formula  space group  case  theory  remark  result
monoclinic KHgSe  C2/m  -  DFT (PBEsol)  -  E_f -0.69 eV atom⁻¹
rhombohedral La₄Zn₂In  R-3m  -  DFT-LDA  -  E_f -0.24 eV atom⁻¹
hexagonal Zr₃NbMg₂C₂  P-6m2  -  DFT (PBEsol)  -  electronic density of states near the Fermi level (within about 0.4 eV) 0.693 states/eV per atom; highest Gamma-point phonon wavenumber of the calculated cell 602.5 1/cm; ΔE relative to the P3m1 ordered structure (17% unlike pairs) -6.991 meV atom⁻¹
monoclinic Cs₂LaYO₄  P2/m  -  DFT (PBEsol)  -  E_f -2.70 eV atom⁻¹
cubic Ag₃PSe₄  P-43m  -  PET-MAD-S 1.6 (machine-learned potential)  -  mean atomic volume 25.3 Å3/atom
cubic Pd₄Mg₃Al  Im-3m  -  TPSS  -  mean atomic volume 15.4 Å3/atom
tetragonal YGe₃  I4/mmm  -  optB88-vdW  doubtful: it includes the strain energy of another functional's geometry  E_f -0.34 eV atom⁻¹
Ag3CuS2  I41/a  -1.6% biaxial strain in the (001) plane  HSE06 hybrid DFT  -  strong-absorption onset (α = 10 μm⁻¹) 2.620 eV; optical reflectivity at a wavelength of 589 nm 28.71 %; real refractive index (589 nm) 3.300; real refractive index (193 nm) 1.987; absorption index k at 193 nm 1.677